Task: estimate the r2SCAN result for the Sc$_\text{Hf}$–Ta$_\text{Hf}$ center in HfZrO$_4$ (hafnium zirconate) (Pc) (chemically ordered alloy) (remark: some electrons of Sc_Hf–Ta_Hf(-5) may be the host's own; some electrons of Ta_Hf(-4) may be the host's own).
Answer: E$_{bind}$ for (Sc$_\text{Hf}$-Ta$_\text{Hf}$) (q = -5) formed from Sc$_\text{Hf}$ (q = -1) + Ta$_\text{Hf}$ (q = -4) (energy released on pairing) -0.35 eV

Task: estimate the HSE06 result for the Al$_\text{Hf}$–Ca$_\text{Hf}$ center in monoclinic hafnium dioxide (P2$_1$/c).
Answer: E$_{bind}$ for (Al$_\text{Hf}$-Ca$_\text{Hf}$) (q = -3) formed from Al$_\text{Hf}$ (q = -1) + Ca$_\text{Hf}$ (q = -2) (energy released on pairing) -0.02 eV

Q: What does HSE06 give for the Cl$_\text{O}$–Zr$_\text{Al}$ center in alpha-aluminium oxide?
A: The E$_{bind}$ for p-type limit, E$_F$ = E$_v$ (energy released on pairing) is -0.38 eV, the E$_{bind}$ for E$_F$ = E$_v$ + E$_g$/2 (energy released on pairing) is -0.38 eV and the E$_{bind}$ for neutral defects (energy released on pairing) is 1.80 eV.

Q: What does HSE06 give for the Cl$_\text{O}$–F$_\text{i}$ center in m-zirconium oxide (remark: F_i(+1) can rearrange into a lower defect; F_i can rearrange into a lower defect)?
A: The E$_{bind}$ for (Cl$_\text{O}$-F$_\text{i}$) (q = +2) formed from Cl$_\text{O}$ (q = +1) + F$_\text{i}$ (q = +1) (energy released on pairing) is 1.94 eV.

Task: estimate the HSE06 result for the As$_\text{Te}$–V$_\text{Cd}$ center in zinc-blende cadmium(II) telluride (F$\bar{4}$3m) (remark: the host may rearrange around As_Te–v_Cd(-1); As_Te–v_Cd can rearrange into a lower defect).
Answer: E$_{bind}$ for E$_F$ = E$_v$ + E$_g$/2 (energy released on pairing) -0.01 eV

Q: What does HSE06 give for the Mg$_\text{Si}$–Cu$_\text{i}$ center in alpha-quartz silicon(IV) oxide (P3$_2$21) (remark: the host may rearrange around Mg_Si–Cu_i(-3); Mg_Si–Cu_i(-3) may not be converged; Mg_Si–Cu_i can rearrange into a lower defect; the host may rearrange around Cu_i(-1))?
A: The E$_{bind}$ for (Mg$_\text{Si}$-Cu$_\text{i}$) (q = -3) formed from Mg$_\text{Si}$ (q = -2) + Cu$_\text{i}$ (q = -1) (energy released on pairing) is -0.42 eV.

Q: What does PBE0 give for N on O's site next to Si on Ga's site in β-Ga2O3 (C2/m) (remark: N_O–Si_Ga(+5) is lower with its parts further apart; N_O–Si_Ga(+5) has rearranged away from the named sites; the host may rearrange around N_O–Si_Ga(+5); N_O–Si_Ga(+5) may not be converged)?
A: The E$_{bind}$ for (N$_\text{O}$-Si$_\text{Ga}$) (q = +5) formed from N$_\text{O}$ (q = +4) + Si$_\text{Ga}$ (q = +1) (energy released on pairing) is -1.63 eV.